Computed values

ωB97X-D3(BJ) gives gaseous YH(OiPr)2⁻ (doublet, anion of: hydridodiisopropoxoyttrium) a Hirshfeld charge on the Y atom of 0.12 e, a Hirshfeld charge on the lone H on the central Y of -0.31 e, a Hirshfeld charge on each isopropoxo ligand of -0.40 e, a Hirshfeld spin population on the Y atom of 0.92, a Hirshfeld spin population on the lone H on the central Y of 0.02 and a Hirshfeld spin population on each isopropoxo ligand of 0.02.